{"formula": "U3Cu4Ge4", "sg": "C2/m", "case": "Pb substituting for Ge (6-fold site), 1 in 12", "xc": "PBEsol", "density of states within about 0.4 eV of the Fermi level [states/eV per atom]": 1.617, "spin polarisation near the Fermi level [%]": 75.62, "net spin moment of the cell [μB]": 21.7, "largest spin moment on one atom [μB]": 2.038}
{"formula": "LaRhNiSi2", "sg": "I-4m2", "case": "(100) surface, 6.1 Å film", "xc": "MACE-MPA-0 (machine-learned potential)", "surface energy [J/m2]": 1.29}
{"formula": "Ag₂BiHg₆O₁₂Sb", "sg": "R-3", "xc": "r²SCAN", "formation energy [eV/atom]": -0.64}
{"formula": "SrSnO3", "sg": "Imma", "case": "S substituting for O (3-fold site), 4.17% S", "xc": "HSE06", "lattice constant a [Å]": 5.712, "lattice constant b [Å]": 8.273, "lattice constant c [Å]": 5.764, "mean distance from the doped site to its 2 nearest neighbours [Å]": 2.366, "change in volume per atom [%]": 3.196}